Simulation summary

ZrSiO4 (F-43m), -1% biaxial strain parallel to (110) / LDA / calculated smallest direct gap: 4.886 eV
CuAu-type InCuSe2 / PBEsol / E_f: -0.41 eV/atom; vs observed: InCuSe2 (I-42d): formation enthalpy -200 kJ/mol, or -0.52 eV/atom
zinc blende NbN (F-43m) / PET-OMat-S (machine-learned potential) / relative energy E_rel (reference: P63/mmc structure): 359.9 meV atom⁻¹
Ti2CuLaO6 (P4/mmm) / PBEsol / V/N: 11.5 Å^3/atom
SiGe (Cm) / LAK / calculated smallest direct gap: 1.359 eV
NiCu3Al4 (Pmmm), +3.6% uniaxial strain along [100] / PET-OMat-S (machine-learned potential) / strain energy: 1.007 meV atom⁻¹ / applied uniaxial stress (σ > 0 for tension): 0.673 GPa
FeAl3 (Pm-3m) / PBE+SOC (remark: doubtful) / elastic constant C44: 87.96 GPa / Poisson's ratio νH in the Hill approximation: 0.274 / longitudinal wave speed cL in a polycrystal: 7.296 km/s / transverse wave speed cT in a polycrystalline solid: 4.069 km/s / θD^el: 564.1 K
Ba2TiTaO6 (P4/mmm), -1% biaxial strain in the (110) plane / PBEsol (remark: doubtful) / strain energy: 3.299 meV atom⁻¹
Bi2YGd (R-3m) / PET-OMat-S (machine-learned potential) / incompressibility: 51 GPa
TiSiC2 (P3m1), +3% biaxial strain parallel to (0001) / optB88-vdW (remark: doubtful) / mh* (harmonic average over directions): 1.692 mₑ
Sn2CSi5 (Cmm2) / r²SCAN / E_f: 0.35 eV/atom
Hf2VC3 (I4/mmm) / WC / density of states N(E) averaged over approximately EF ± 0.2 eV: 0.377 states/eV per atom